Computed values

tungstenite (WS2) in P63/mmc, No. 194, As interstitial | r²SCAN+rVV10 with HSE06 band edges (remark: a lower state may be missing; such peaks were too low in GaN) | peak emission energy Eem for electron capture at charge +1 (if radiative): 0.66 eV
alpha-quartz SiO2, Cd-on-Si substitution | r²SCAN with HSE06 band edges + a polaron self-interaction correction (remark: an unsure finite-size correction; such peaks were too low in GaN) | peak emission energy Eem for electron capture at charge -1 (if radiative): 1.97 eV
h-BN, Pd-on-B substitution | r²SCAN+rVV10 with HSE06 band edges (remark: such peaks were too low in GaN) | emission maximum assuming radiative hole capture by a center of charge -1: 2.55 eV
B3 AlP, Zr-on-Al substitution | r²SCAN with HSE06 band edges + a polaron self-interaction correction (remark: such peaks were too low in GaN; this method missed its lab check on levels) | emission maximum assuming radiative hole capture by a center of charge 0: 1.57 eV
rutile GeO2, Ta-on-Ge substitution | r²SCAN with HSE06 band edges + a polaron self-interaction correction (remark: such peaks were too low in GaN; this method missed its lab check on levels) | emission maximum assuming radiative hole capture by a center of charge 0: 2.52 eV
CuAu-ordered Ga0.5Al0.5As in P-4m2, No. 115, Bi-on-Ga substitution, alloy with an ordered atomic arrangement | r²SCAN with HSE06 band edges (remark: such peaks were too low in GaN) | peak emission energy Eem for electron capture at charge +1 (if radiative): 0.88 eV
ZnInGaO4 in R3m, No. 160, Rh-on-Zn substitution | r²SCAN with HSE06 band edges (remark: such peaks were too low in GaN) | peak emission energy Eem for electron capture at charge +2 (if radiative): 0.71 eV
B4C in Cm, No. 8, O-on-C substitution, at the 2a Wyckoff position with 4 B nearest neighbours, average distance 1.56 Å | r²SCAN with HSE06 band edges (remark: such peaks were too low in GaN) | peak emission energy Eem for electron capture at charge +2 (if radiative): 2.21 eV
2H-WSe2, H-on-Se substitution | r²SCAN+rVV10 with HSE06 band edges (remark: such peaks were too low in GaN; this method missed its lab check on levels) | emission maximum assuming radiative hole capture by a center of charge -1: 0.84 eV
Pb2ZrTiO6 in R3m, Ga on Pb's site, on the 3a site with 9 O neighbours at a mean 2.77 Å | r²SCAN with HSE06 band edges (remark: such peaks were too low in GaN; this method missed its lab check on levels) | emission maximum assuming radiative hole capture by a center of charge -1: 0.77 eV
1T-HfS2, Sn-on-Hf substitution | r²SCAN+rVV10 with HSE06 band edges (remark: a charge may not be stable; such peaks were too low in GaN) | emission maximum assuming radiative hole capture by a center of charge -1: 1.21 eV
hexagonal GaN, Al interstitial | r²SCAN with HSE06 band edges (remark: a lower state may be missing; such peaks were too low in GaN) | emission maximum assuming radiative hole capture by a center of charge +1: 0.85 eV